cubic double perovskite Sr2GaSbO6: calculated and measured properties

Lattice constant a
- calculated, PBEsol: 7.883 Å
- calculated, r2SCAN: 7.887 Å
- expt.: 7.892 Å (cubic)